First-principles data

## TiNiGa [P-62m], (10-10) surface, 11.6 Å film
DFT (PBEsol) results
surface formation energy: 2.4 J m-2

## MoPt, (001)-oriented film, thickness ≈ 10 Å, indexed as {10-10} in the underlying hexagonal cell, Ag substituted for the outermost Pt
optB86b-vdW results
density of states within about 0.2 eV of the Fermi energy: 1.045 states/eV per atom

## Hf3ZrAu6In6 [No. 121]
DFT (PBE) results
density of states within about 0.4 eV of the Fermi energy: 0.613 states/eV per atom
ΔH_mix relative to Zr2Au3In3 (P-4m2) and Hf2Au3In3 (P-4m2): 5.654 meV per atom

## WS2, 2D form
HSE06 hybrid DFT results
computed widest gap in the density of states around E_F: 2.299 eV
computed occupied-unoccupied gap: 2.299 eV

## NiP2O6 [P-31m], (11-20) surface, 6.7 Å film
LDA+U results
remark: not the ground state; doubtful: it includes the strain energy of another functional's geometry
surface formation energy: 2.1 J m-2

## CdNiSe2 [No. 160], (11-20) face, thickness t = 6.1 Å
DFT (PBE) results
net spin moment: 0.2 μ_B/atom

## SnCuO2 [No. 99], 2D form, 1-layer
PBE+D3(BJ) results
E_vac − E_F: 5.1 eV

## CdZn3O4 [No. 6], cadmium-site aluminum (Al_Cd), 1/4 substitution
DFT (PBEsol) results
a-axis length: 5.321 Å
lattice parameter b: 3.291 Å
c-axis length: 5.694 Å
mean distance between the dopant and its 4 nearest neighbours: 1.796 Å
lattice volume change on a per-atom basis: -2.461 %

## WMo2ReS8 [Pmm2], P substituting for S (next to 1 Mo and 2 W), 6.25% P
PBE+D3(BJ) results
density of states within about 0.4 eV of the Fermi energy: 0.262 states/eV per atom

## RuAl2B6 [No. 166], neutral missing aluminum atom (v_Al), 36 atoms per supercell
r2SCAN meta-GGA results
density of states within about 0.4 eV of the Fermi energy: 0.223 states/eV per atom

## TiIn3O6 [No. 146]
RPBE+U results
density of states within about 0.4 eV of the Fermi energy: 0.245 states/eV per atom
spin polarisation near the Fermi level: 52.53 %
maximum site-projected spin moment: 0.370 μ_B

## Al2B4N3P3 [No. 8]
DFT (PBEsol) results
formation energy per atom: -0.5 eV per atom